DFT results

## unsupported 6-cation-layer ZrO2 (010) slab cleaved from the monoclinic P21/c phase, +1.5% in-plane biaxial strain, unpassivated
one-shot HSE06 on r2SCAN+rVV10 orbitals and geometries results
remark: not checked against measurements
surface formation energy (mean of both faces, relative to the equally strained crystal): 1.40 J m⁻²
total energy referenced to the zero-strain bulk monoclinic phase (space group P21/c): 407.8 meV per cation
total energy of the uncleaved crystal at matching strain relative to that of undeformed monoclinic bulk (space group P21/c): 6.3 meV per cation

## freestanding (100)-oriented antipolar Pbca Hf0.5Zr0.5O2 thin film with a thickness of 6 cation layers, clean slab, Hf and Zr on alternating planes, indexed to a 10.0 × 5.2 × 5.1 Å bulk cell
LDA on r2SCAN+rVV10 geometries results
remark: not checked against measurements
surface formation energy (mean of both faces): 2.05 J m⁻²
ΔE vs. bulk monoclinic (P21/c): 592.8 meV per cation
total energy of the corresponding bulk phase relative to the bulk m-phase (P21/c): 26.8 meV per cation
magnitude of the vacuum-level offset between the two faces: 0.00 eV

## unsupported 5-cation-layer HfO2 (111) slab cleaved from the monoclinic P21/c phase, H2O adsorbed on both faces, 4 per 49 Å² on each
LDA on r2SCAN+rVV10 geometries results
remark: the same calculation in r2SCAN+rVV10 missed its lab check
surface formation energy (mean of both faces, relative to the crystal and free H2O at 0 K): -0.53 J m⁻²
E_ads per H2O on the clean slab (negative if exothermic): -1.651 eV